First-principles data

crystal, system, theory, remark, result
densified amorphous SiO2, "one HF molecule, at one cell's bottleneck, in a ring of 9 Si and 9 O atoms, centred 1.9 Å from the nearest atom of the undisturbed glass, closest contact H to O 1.55 Å, at the transition state", r2SCAN+rVV10, the glass is a bond-switching model; a lower path may be missing, "highest harmonic frequency from the guest-only partial Hessian 3300 cm⁻¹; 2nd highest harmonic vibrational wavenumber of the guest in the rigid glass 970 cm⁻¹; guest harm. vib. freq. (3rd highest, glass fixed) 720 cm⁻¹; guest harm. vib. freq. (4th highest, glass fixed) 330 cm⁻¹; guest harm. vib. freq. (5th highest, glass fixed) 250 cm⁻¹"
a-In–Ga–Zn–O with cation ratio In:Ga:Zn = 10:1:1, hydroxyl's H at interstitial H (charge +1), r²SCAN, "such values missed their lab check, which had only other elements; a learned potential made the glass; some sites aren't minima in HSE06; some sites include a lasting rearrangement of the glass", site-averaged ²H quadrupolar coupling magnitude abs(C_Q) over 13 sites with the host O bonded to 3 In 0.233 MHz